Compound & Space group & System & experiment & Method & Remark & Result \\
\hline
CaZn$_2$Ge$_2$(100) & P4/nmm, no. 129 & film 4.2 angstroms in thickness & - & DFT (PBEsol) & - & mean density of states in a window of roughly ±0.2 eV centred on E$_F$ 0.388 states/eV per atom \\
t-ZrO$_2$(100) & - & film 5.4 angstroms in thickness & - & PBE0@PBE & - & E$_{vac}$ − E$_{VBM}$ 6.25 eV \\
LaB$_6$ & Pm$\bar{3}$m, no. 221 & neutral lanthanum interstitial, simulation box of 28 atoms & - & DFT (LDA) & - & mean density of states in a window of roughly ±0.4 eV centred on E$_F$ 0.204 states/eV per atom \\
TaW$_3$GeSi$_7$ & Cm, no. 8 & neutral tungsten-site vacancy (site 1 of 3), 36-atom supercell, referenced to the pure elements & - & SevenNet-l3i5 (machine-learned potential) & - & formation energy 3.12 eV \\
Ni$_2$GeSi(110) & Pmm2, no. 25 & film 9.0 angstroms in thickness & - & DFT (PBEsol) & - & mean density of states in a window of roughly ±0.2 eV centred on E$_F$ 0.291 states/eV per atom \\
monoclinic HfO$_2$ & - & neutral hafnium interstitial, simulation box of 24 atoms & undoped HfO2 (monoclinic, P21/c): band gap 5.8 eV & DFT (PBEsol) & - & theoretical width of the largest electronic gap close to E$_F$ 2.334 eV; theoretical energy gap between occupied and unoccupied states 0.311 eV \\
ZrTiN2 & P4/mmm & (110) surface, 4.4 Å film & - & DFT (PBEsol) & doubtful: it includes the strain energy of another functional's geometry & surface formation energy 1.68 J m-2 \\
As$_2$Sb$_2$Se$_3$Te$_3$ & Cm, no. 8 & sheet, 1L nanosheet & - & PBE+D3(BJ) & - & mean nearest-neighbour (NN) spacing 2.627 Å; out-of-plane distance between the outermost atoms 3.654 Å; unit-cell edge length a 3.980 Å; b-axis length 22.83 Å \\
CrB-type NiB(001) & - & film 4.5 angstroms in thickness & - & DFT (PBEsol) & - & surface formation energy 2.80 J m-2 \\
SnGeSeS & Pm, no. 6 & - & - & rVV10 & - & G$_{Hill}$ 16.36 GPa; E$_{Hill}$ 41.48 GPa; Hill-averaged Poisson ratio 0.267 \\
LaPtSb & F$\bar{4}$3m, no. 216 & neutral antimony-site vacancy, simulation box of 24 atoms & - & DFT (PBEsol) & - & mean outward displacement of first-shell atoms from the defect site 0.165 Å; maximum displacement of a host atom from its unrelaxed position 0.165 Å \\
W$_3$Mo(010) & Cmmm, no. 65 & film 6.7 angstroms in thickness & - & r2SCAN+SOC & doubtful & mean density of states in a window of roughly ±0.2 eV centred on E$_F$ 0.769 states/eV per atom \\
LaYRh$_6$B$_2$ & P4/mmm, no. 123 & iridium on the rhodium site (site 3 of 3), Ir doping level: 16.7% & - & r2SCAN+rVV10 & doubtful & mean density of states in a window of roughly ±0.4 eV centred on E$_F$ 0.509 states/eV per atom \\
Fe$_2$CoNiB$_2$ & Cm, no. 8 & - & - & revPBE & - & magnetization M 0.88 Bohr magnetons per atom \\
Hf$_2$CN(100) & C2/m, no. 12 & film 4.9 angstroms in thickness & - & DFT (PBEsol) & - & mean density of states in a window of roughly ±0.2 eV centred on E$_F$ 0.447 states/eV per atom \\
MnP-type NiGe(010) & - & film 3.5 angstroms in thickness & - & PET-OMAD-S (machine-learned potential) & - & surface formation energy 1.49 J m-2 \\